Simulation summary

## Sc$_5$In$_2$Al (100) surface (space group I4/mmm, #139), 8.9 Å thick film
MACE-MPA-0 (machine-learned potential) results
E$_{surf}$: 1.1 J m⁻²

## PtZnIn (110) surface (space group F-43m, #216), 8.7 Å thick film
TM results
remark: doubtful: it includes the strain energy of another functional's geometry
E$_{surf}$: 1.2 J m⁻²

## InGaNSb (100) surface (space group Pmn2$_1$, #31), 11.5 Å thick film
LDA results
CBM depth below vacuum: 4.5 eV

## Ba$_2$YFe$_3$O$_8$ (space group P4/mmm, #123), bromine at the oxygen position (site 1 of 3), 6.25% Br substitution
r2SCAN results
remark: not the ground state
mean dopant-site bond length (CN = 2): 2.681 Å
volume change per atom: 18.80 %

## Cr$_4$Al, (110)-oriented film, ~9 Å slab cut parallel to {310} of the cubic parent structure, with Mn occupying the outermost Cr sites
LDA results
remark: doubtful
N(E) within ~0.2 eV of E$_F$: 0.806 states/eV per atom
spin polarization P close to the Fermi level: 1.90 %
maximum local spin moment: 3.610 μ_B

## CuAsSe$_2$ (100) surface (space group Pna2$_1$, #33), 3.8 Å thick film
LDA results
remark: doubtful: it includes the strain energy of another functional's geometry
E$_{surf}$: 0.3 J m⁻²

## Ti2NbIn (space group Cmcm)
r2SCAN+SOC results
theoretical electronic band gap: 0.0 eV

## Y$_2$Mg$_3$Ge$_2$ (space group P-1, #2)
PBEsol results
N(E) within ~0.4 eV of E$_F$: 0.501 states/eV per atom